* InKS2 in Pccn, constrained to the AgInS2 lattice: r2SCAN meta-GGA (remark: doubtful: a control may not isolate what it is meant to, or may not be quite as described) median energy of the optical transitions 6.216 eV
* PdGeS in Pca2_1, biaxial ε∥ = +1.5%, (010) plane: DFT (PBEsol) median energy of the optical transitions 2.072 eV, energy relative to the unstrained cell 6.062 meV/atom, mean in-plane stress, positive in tension 3.875 GPa
* PbSrGeSe4 in Ama2, applied [100]–[010] shear of +3.6%: r2SCAN+rVV10 median energy of the optical transitions 4.510 eV, energy relative to the unstrained cell 1.690 meV/atom, shear stress 0.532 GPa
* ordered Zn0.5Hg0.5S0.25Se0.75 in P-42_1m: DFT (PBEsol) median energy of the optical transitions 3.271 eV
* RbBrI6 in C2/m, on the lattice of CsBrI6: HSE06 hybrid DFT (remark: doubtful) median energy of the optical transitions 3.858 eV
* SnRb2H5F in I4mm, uniaxially strained by +2.25% along [100]: r2SCAN meta-GGA median energy of the optical transitions 8.045 eV, energy relative to the unstrained cell 0.440 meV/atom, uniaxial stress, positive in tension 0.457 GPa
* delafossite AgAlO2 in R-3m: DFT (PBEsol) median energy of the optical transitions 4.841 eV
* CdNaF3 in R3c, uniaxially strained by -1% along [11-20]: r2SCAN meta-GGA median energy of the optical transitions 12.86 eV, energy relative to the unstrained cell 0.265 meV/atom, uniaxial stress, positive in tension -0.534 GPa
* AlKSe2 in I4/mcm: revTPSS median energy of the optical transitions 6.150 eV
* HfZrS6 in Pm: rev-vdW-DF2 median energy of the optical transitions 4.950 eV
* Cd3HgS4 in R3m, +3% biaxial strain in the (11-20) plane: mBJ median energy of the optical transitions 6.673 eV
* Sr2Si3O8 in C2/m: r2SCAN meta-GGA median energy of the optical transitions 13.01 eV
* Mg3CaGe8O20 in Pm: mBJ median energy of the optical transitions 12.72 eV
* Ni2Se3 in Cmcm, constrained to the Pd2Se3 lattice: r2SCAN+rVV10 median energy of the optical transitions 2.085 eV
* NiPtTi2Si2 in R3m, uniaxially strained by -1.2% along [11-20]: DFT (PBEsol) median energy of the optical transitions 2.665 eV, energy relative to the unstrained cell 1.538 meV/atom, uniaxial stress, positive in tension -2.541 GPa
* MgZnC in P42/mmc: mBJ median energy of the optical transitions 4.575 eV
* AgScKFrCl6 in F-43m: r2SCAN meta-GGA median energy of the optical transitions 9.412 eV
* Sr2ZnWO6 in I4/m: GAM median energy of the optical transitions 7.061 eV
* WZ gallium arsenide, applied [0001]–[1-100] shear of +3.6%: r2SCAN meta-GGA median energy of the optical transitions 4.139 eV, energy relative to the unstrained cell 3.484 meV/atom, shear stress 1.367 GPa
* LiTcO4 in Cmcm: mTASK median energy of the optical transitions 8.053 eV
* ZrK3NaSe2S2 in Cmm2: r2SCAN meta-GGA median energy of the optical transitions 6.044 eV
* Ta2AlLuN4O2 in Fmm2: r2SCAN meta-GGA median energy of the optical transitions 5.061 eV
* pyrochlore bismuth stannate in Fd-3m, uniaxially strained by +2% along [110]: r2SCAN meta-GGA median energy of the optical transitions 6.483 eV, energy relative to the unstrained cell 3.196 meV/atom, uniaxial stress, positive in tension 3.947 GPa
* magnesium aluminate spinel, uniaxially strained by -0.75% along [111]: r2SCAN-L median energy of the optical transitions 13.33 eV